Computed values

AcRuGa2 in Cmcm by r2SCAN → crystallographic density D_x 8.69 g/cm³, energy above the convex hull of competing phases 1 meV atom⁻¹, atomization energy per atom 4.45 eV per atom, total DOS at the Fermi energy 0.54 per eV per atom
Ca2Pt3O8 in R-3m by r2SCAN → crystallographic density D_x 7.67 g/cm³, energy above the convex hull of competing phases -19 meV atom⁻¹, atomization energy per atom 4.92 eV per atom
Pb2OS in P4/nmm by r²SCAN+rVV10 → crystallographic density D_x 7.92 g/cm³, energy above the convex hull of competing phases 58 meV atom⁻¹, atomization energy per atom 3.95 eV per atom
TbIr2Si2 in I4/mmm by r2SCAN → crystallographic density D_x 12.13 g/cm³, energy above the convex hull of competing phases -105 meV atom⁻¹, total DOS at the Fermi energy 0.36 per eV per atom
Ba2InO3Cl in P4/nmm by r²SCAN+rVV10 → crystallographic density D_x 5.90 g/cm³, energy above the convex hull of competing phases -31 meV atom⁻¹, atomization energy per atom 5.08 eV per atom
NiSbSe in P213 by r²SCAN+rVV10 → crystallographic density D_x 7.69 g/cm³, energy above the convex hull of competing phases -28 meV atom⁻¹, atomization energy per atom 3.80 eV per atom, total DOS at the Fermi energy 0.45 per eV per atom
RbTlTa2O6 in Imma by r2SCAN → crystallographic density D_x 8.16 g/cm³, energy above the convex hull of competing phases 6 meV atom⁻¹, atomization energy per atom 6.24 eV per atom
SrB4O7 in Pmn21 by r2SCAN → crystallographic density D_x 4.01 g/cm³, energy above the convex hull of competing phases -24 meV atom⁻¹, atomization energy per atom 6.69 eV per atom; vs observed: density = 4 g/cm³